Calculated properties

- monoclinic LaMg$_9$Ag$_3$ [C2/m, #12]: DFT-r2SCAN stiffness coefficient c$_{44}$ 42.8 GPa, stiffness coefficient c$_{55}$ 16.5 GPa, stiffness coefficient c$_{66}$ 22.1 GPa, stiffness coefficient c$_{15}$ 1.0 GPa, stiffness coefficient c$_{25}$ -7.5 GPa, stiffness coefficient c$_{35}$ 2.1 GPa
- rhombohedral Y$_4$Ir$_3$Ag [R$\bar{3}$m, #166]: DFT-r2SCAN average QTAIM atomic volume of Y 14.3 Å3, average QTAIM atomic volume of Ir 28.3 Å3, average QTAIM atomic volume of Ag 23.0 Å3
- kappa-phase Zr$_9$Mo$_4$Ni: DFT-r2SCAN (remark: metallic, and in good metals electrons carry most of the heat) bulk/shear modulus ratio 3.46, v$_l$ 5.01 km s⁻¹, transverse speed of sound 2.29 km s⁻¹, average speed of sound 2.58 km s⁻¹, θ$_D$ 282 K, minimum lattice thermal conductivity κ$_{min}$ 0.72 W m-1 K-1
- triclinic Fe$_2$PaTiO$_6$ [P1, #1]: r2SCAN+U Ti–O nearest-neighbor distance 1.96 angstrom, Fe–O nearest-neighbor distance 1.99 angstrom, Pa–O nearest-neighbor distance 2.13 angstrom
- tetragonal Sr$_2$CuRuO$_6$ [I4/m, #87]: r2SCAN+U N(E$_F$) 0.47 per eV per atom
- Y3In11 [Immm]: DFT-r2SCAN reflectivity at 450 nm 69 %, reflectivity at 550 nm 68 %, reflectivity at 633 nm 68 %, reflectivity at 650 nm 69 %
- rhombohedral KLi$_2$NpBr$_6$ [R3, #146]: r2SCAN+U VBM offset between the two spin channels 1.30 eV, spin splitting between the conduction band edges 0.80 eV
- orthorhombic Y$_2$FeSbO$_7$ [Imma, #74]: DFT-HSE06 computed band gap 3.40 eV